DFT results

According to PBEsol+SOC, orthorhombic FeNi7B4 (Cmm2) has a N(E) within ~0.4 eV of EF of 0.712 states/eV per atom, a maximum atom-resolved spin moment of 1.787 Bohr magnetons and a maximum on-site orbital magnetic moment (absolute value) of 0.027 Bohr magnetons.
At the GGA-PBEsol level, FeCo9Pt2 (P3m1) (remark: without LO-TO splitting) shows a highest phonon wavenumber at q = 0 (without LO–TO splitting) of 295 cm-1.